First-principles data

optB88-vdW//r2SCAN+rVV10 gives the reaction O-H* + PH3 → O-PH2* + H2 on amorphous Si2N2O substrate exposing 1.7 NH2, 3.4 OH and 3.4 NH sites per square nanometer (1.18 nm² cell) (remark: r2SCAN+rVV10 missed its lab check on barriers; its edge-sharing tetrahedra may be unusually reactive; one patch of a glass that a learned potential made; the slab has a lower form) an activation barrier (from the adsorbed state) of 2.58 eV and a transition-state energy (relative to the separated reactants) of 2.19 eV.
HSE06 gives an interstitial boron atom in FeSi-type RuSi [P213] (remark: an unsure finite-size correction; a lower state may be missing; spin-orbit coupling matters here, and is left out; a less sure level; this method missed its lab check) a transition level above valence band (+3/+2) of 0.31 eV and a transition level below conduction band (+3/+2) of 0.45 eV.
RPBE on r2SCAN+rVV10 geometries predicts that single Cu adatom on a free-standing h-BN monolayer containing a single N vacancy (remark: not checked against measurements; leaving the opening costs more) has a barrier to pass through the sheet from where it lands (from above) of 2.65 eV and a barrier to pass through the sheet from where it lands (from below) of 2.65 eV.
r2SCAN+rVV10 gives Mg and Hf co-doped wurtzite AlN (8.33% and 8.33% of cation sites, respectively) (stress-free, one quasi-random Al40Mg4Hf4N48 cell) a mean Bader charge of Al of 2.50 e, a mean Bader charge of Mg of 1.70 e, a mean Bader charge of Hf of 2.33 e and a mean Bader charge of N of -2.42 e.
ωB97M-V/SMD//B3LYP-D4 gives the aqueous cleavage of the Si-N bond of Si(NH2)2F-NHSiH3 (a cluster model of silicon nitride) by HF (2 further explicit waters, etchant at 1 mol/L, associative path) (remark: this method missed its lab check; probably overstates the barrier, as another protonated group would leave first; ωB97M-V's Si-N barriers are far below those from measured etch rates) a Gibbs energy barrier at 25 °C (largest rise from the reactants or any minimum reached first) of 60.1 kJ/mol and a log10 of the Eyring rate per bond in s⁻¹ (25 °C, 1 mol/L of etchant) of 2.3.
HSE06-D3(BJ)//r2SCAN+rVV10 with a ωB97M-V cluster correction predicts that the etch step (*Si)GeH2(OH) → *Si(OH) + GeH2(g) (GeH2 leaving) on H-Si(111) surface with each top Si atom singly terminated (1.15 nm² cell) (remark: r2SCAN+rVV10 missed its lab check on barriers; the products lie above the transition state; the saddle covers only part of the step) has an activation barrier of 1.26 eV and an overall barrier (largest rise from any state to a later one, desorption included) of 1.48 eV.
rev-vdW-DF2 predicts that TiF4* → TiF3* + F* on the Al-terminated Al3Ti(110) surface has a Ti-F distance in the transition state (breaking bond) of 3.08 Å, a magnitude of the transition state's imaginary frequency (rigid slab) of 154 cm-1, a net Bader charge on the adsorbate in the transition state of -2.32 e and a zero-point correction to the forward barrier of -0.04 eV.
DD-PBE0 + transition-state theory with r2SCAN prefactors gives interstitial hydrogen in amorphous gallium zinc oxide (Ga:Zn = 1:1) (162-atom sample no. 3) (remark: a learned potential made the glass; the activation energy is too high, to judge by measurements; the highest saddle's energy is only estimated) a log10 of the defect's diffusivity in cm²/s (at 100 °C, Fermi level at the conduction band minimum, with trapping at charge -1) of -33.1, a log10 of the defect's diffusivity in cm²/s (at 200 °C, Fermi level at the conduction band minimum, with trapping at charge -1) of -26.2, a log10 of the defect's diffusivity in cm²/s (at 300 °C, Fermi level at the conduction band minimum, with trapping at charge -1) of -21.7 and a log10 of the defect's diffusivity in cm²/s (at 400 °C, Fermi level at the conduction band minimum, with trapping at charge -1) of -18.5.
scalar-relativistic ωB97M-V gives an isolated Cd⁰–Ba⁰ atom pair (lowest electronic state found, head-on collision, by centre-of-mass energy) (remark: not checked against measurements) a distance of closest approach (at 1 eV) of 2.875 Å, a distance of closest approach (at 3 eV) of 2.395 Å, a distance of closest approach (at 10 eV) of 1.935 Å, a distance of closest approach (at 30 eV) of 1.589 Å, a distance of closest approach (at 100 eV) of 1.257 Å and a distance of closest approach (at 300 eV) of 0.997 Å.
harmonic transition-state theory on optB88-vdW//rev-vdW-DF2 gives the reaction SiCl* → Cl* + Si* on Ni(111) (remark: the same calculation in rev-vdW-DF2 missed its lab check on barriers) a log10 of the forward rate constant in s⁻¹ (200 °C) of 6.0, a log10 of the forward rate constant in s⁻¹ (300 °C) of 7.1, a log10 of the forward rate constant in s⁻¹ (400 °C) of 8.0 and a log10 of the backward rate constant in s⁻¹ (300 °C, per site at unit coverages) of 7.8.
ωB97M-V/C-PCM//B3LYP-D4 gives the conversion of NH2OH and SiF2(OH)(OSiH3) to SiF2(OH)(ONH2) and SiH3(OH) in an aqueous medium (undissociated molecules at 1 mol/L in pure water, no explicit solvent) (remark: checked against only a few measurements) a Gibbs energy of reaction at 25 °C of 23.7 kJ/mol.
ωB97X-D3(BJ) gives gaseous ReH3⁺ (quartet, cation of: rhenium trihydride) a Hirshfeld charge on the Re atom of 0.91 e, a Hirshfeld charge on each H atom of 0.03 e, a Hirshfeld spin population on the Re atom of 2.96 and a Hirshfeld spin population on each H atom of 0.01.
ωB97M-V with measured sublimation enthalpies and rev-vdW-DF2's formation energy of the solid predicts that the reaction 3 Al(CH3CH(CH2)CH3)3(g) + RhF6(g) → RhAl(s) + 2 AlF3(g) + 9 CH3C(CH2)CH3(g) + 9/2 H2(g) (remark: this method missed its lab check) has a reaction enthalpy at 298 K of -14.11 eV.
r2SCAN gives an O atom (bonded to 3 In and 1 Ga; 2.68 Å from the defect) at interstitial H (charge +1; as a hydroxyl; nearest metals In at 2.5 Å, In at 2.6 Å, In at 2.7 Å, In at 2.9 Å and In at 3.1 Å) in amorphous oxide with a metal composition of In:Ga:Zn = 10:1:1 (remark: not checked against measurements; a learned potential made the glass; includes a lasting rearrangement of the glass; without the cell's charged background, about 0.2 eV higher per unit of positive charge; with the core hole its sign may differ) an initial-state O 1s binding-energy shift (relative to its element's mean in the defect-free film) of -0.08 eV and an initial-state O 1s binding-energy shift (relative to the same atom without the defect) of 0.03 eV.
PBEsol + Boltzmann transport with a constant mean free path gives Ti8C5 [R-3m] (r2SCAN structure) (remark: not checked against measurements) a transverse orbital magnetoresistance Δρ/ρ (averaged over three axes, with field times mean free path at 100 T nm) of 5.4 %, a transverse orbital magnetoresistance Δρ/ρ (averaged over three axes, with field times mean free path at 1000 T nm) of 110 %, a longitudinal orbital magnetoresistance Δρ/ρ (averaged over three axes, with field times mean free path at 100 T nm) of 2.7 % and a longitudinal orbital magnetoresistance Δρ/ρ (averaged over three axes, with field times mean free path at 1000 T nm) of 45 %.
PBEsol gives the solute Mo on the (111) surface of Cu [Fm-3m] (unreconstructed, with the A step (close-packed, with a square microfacet), on the vicinal (557) surface with terraces 12.4 Å wide, one Mo per 7.6 Å of step, with Mo as an adatom on the terrace, in an fcc hollow) a height above the unrelaxed terrace of 1.94 Å and a shortest Mo-Cu distance of 2.50 Å.